Computed values

## thermal ALD of Ti5Si3 on Si/Ti-terminated Ti5Si3(0001) from Ti(N(CH3)2)4, then SiCl4, then H2, doses: 10 Pa for 2 s then 100 Pa for 10 s then 100 Pa for 10 s, with 5 s purges
a mean-field microkinetic model on rev-vdW-DF2 (worse than guessing on published processes) results
remark: this model missed its lab check; the model has no sink for the precursor's carbon, so any that stays limits growth; some by-products' volatility is assumed; no growth of Ti5Si3; that may be false, as this functional puts deposition too far uphill
net Si growth per cycle (200 °C): -0.066 atoms/nm²
net Ti growth per cycle (200 °C): -0.11 atoms/nm²

## thermal TiSi2 ALD with Ti(C6H6)2 in the first half-cycle and SiH2Cl2 in the second, on the Si termination of C49-TiSi2(021) (a < c < b), doses: 10 Pa for 2 s then 100 Pa for 10 s, with 5 s purges
a mean-field microkinetic model on rev-vdW-DF2 (worse than guessing on published processes) results
remark: this model missed its lab check; growth from the precursor alone may be false; the model has no sink for the precursor's carbon, so any that stays limits growth; some by-products' volatility is assumed; no growth of TiSi2, with solid C favoured; that may be false, as this functional puts deposition too far uphill
net Si growth per cycle (400 °C): 0.025 atoms/nm²
net Ti growth per cycle (400 °C): 0.012 atoms/nm²

## thermal ALD of PtSi on Si-terminated PtSi(011) (axes b < a < c) from Pt(acac)2, then SiHCl3, then H2, doses: 10 Pa for 2 s then 100 Pa for 10 s then 100 Pa for 10 s, with 5 s purges, acac: acetylacetonate
a mean-field microkinetic model on rev-vdW-DF2 (worse than guessing on published processes) results
remark: this model missed its lab check; the model has no sink for the precursor's carbon, so any that stays limits growth; saturation is unsure, as dense layers rebuild the surface; self-limited growth, off the film's composition
net Si growth per cycle (400 °C): 0.13 atoms/nm²

## thermal ALD of RhSi on Si-terminated MnP-type RhSi(011) (axes b < a < c) from Rh(Me-amd)(CO)2, then Si2H6, doses: 10 Pa for 2 s then 100 Pa for 10 s, with 5 s purges, Me-amd: N,N'-dimethylacetamidinate
a mean-field microkinetic model on optB88-vdW//rev-vdW-DF2 (worse than guessing on published processes) results
remark: this model missed its lab check; growth from the precursor alone may be false; the precursor already loosens a ligand as it lands; the model has no sink for the precursor's carbon, so any that stays limits growth; no growth of RhSi; that may be false, as this functional puts deposition too far uphill
net Si growth per cycle (100 °C): 0.014 atoms/nm²

## thermal ALD of NiSi on Ni/Si-terminated NiSi(111) from NiCp2, then SiH2I2, doses: 10 Pa for 2 s then 100 Pa for 10 s, with 5 s purges
a mean-field microkinetic model on r2SCAN+rVV10//rev-vdW-DF2 (worse than guessing on published processes) results
remark: this model missed its lab check; the model has no sink for the precursor's carbon, so any that stays limits growth; some by-products' volatility is assumed; no growth of NiSi; that may be false, as this functional puts deposition too far uphill
net Si growth per cycle (100 °C): 0.00 atoms/nm²

## thermal ALD of TiSi on Si-terminated TiSi(210) (axes b < c < a) from Ti(N(CH3)2)3Cp, then SiH3N(CH3)2, doses: 10 Pa for 2 s then 100 Pa for 10 s, with 5 s purges
a mean-field microkinetic model on rev-vdW-DF2 (worse than guessing on published processes) results
remark: this model missed its lab check; the model has no sink for the precursor's carbon, so any that stays limits growth; no growth of TiSi, with solid Si3N4 favoured; that may be false, as this functional puts deposition too far uphill
net Si growth per cycle (200 °C): 0.00 atoms/nm²
net Ti growth per cycle (200 °C): 0.00 atoms/nm²
net Si growth per cycle (300 °C): 0.00 atoms/nm²
net Ti growth per cycle (300 °C): 0.00 atoms/nm²

## thermal atomic layer deposition of ZrSi2 on Si-terminated ZrSi2(021) (cell setting c < a < b) using ZrCl4 followed by SiHCl3 and then H2, doses: 10 Pa for 2 s then 100 Pa for 10 s then 100 Pa for 10 s, with 5 s purges
a mean-field microkinetic model on r2SCAN+rVV10//rev-vdW-DF2 (worse than guessing on published processes) results
remark: this model missed its lab check; some by-products' volatility is assumed; saturation is unsure, as dense layers rebuild the surface; no growth of ZrSi2, with solid ZrCl3 favoured; that may be false, as this functional puts deposition too far uphill
net Si growth per cycle (100 °C): 0.0077 atoms/nm²
net Zr growth per cycle (100 °C): 0.00 atoms/nm²
net Si growth per cycle (200 °C): 0.00 atoms/nm²
net Zr growth per cycle (200 °C): 0.00 atoms/nm²
net Si growth per cycle (300 °C): -0.070 atoms/nm²
net Zr growth per cycle (300 °C): -0.035 atoms/nm²